Calculated properties

At the HSE06 ΔSCF on r²SCAN+rVV10 geometries level, a surface Sb atom (bonded to 3 Ga; level with the surface's top heavy atom; one of 6 alike) of clean GaSb(110) surface (remark: its calibration, in a metal, may not carry over; less sure, as electrons probably drifted into a level that the hole pulls down) shows a core-level Sb 3d5/2 binding energy (from the vacuum level, calibrated to one measured line) of 532.16 eV.

At the HSE06 ΔSCF on r²SCAN+rVV10 geometries level, a Sb atom (bonded to 3 Br) of gaseous antimony tribromide (SbBr3) (isolated molecule) (remark: its lab check passed, but lacked some of these elements; its calibration, in a metal, may not carry over) shows a core-level Sb 3d5/2 binding energy (from the vacuum level, calibrated to one measured line) of 537.33 eV.

At the r²SCAN ΔSCF on r²SCAN+rVV10 geometries level, a Sb atom (bonded to 3 Si) of gaseous tris(trimethylsilyl)antimony (Sb(SiMe3)3) (isolated molecule) (remark: its lab check passed, but lacked some of these elements; its calibration, in a metal, may not carry over) shows a core-level Sb 3d5/2 binding energy (from the vacuum level, calibrated to one measured line) of 532.95 eV.

At the r²SCAN ΔSCF on r²SCAN+rVV10 geometries level, a Sb atom (bonded to 3 C) of gaseous trimethylantimony (SbMe3) (isolated molecule) (remark: its lab check passed, but lacked some of these elements; its calibration, in a metal, may not carry over) shows a core-level Sb 3d5/2 binding energy (from the vacuum level, calibrated to one measured line) of 534.37 eV.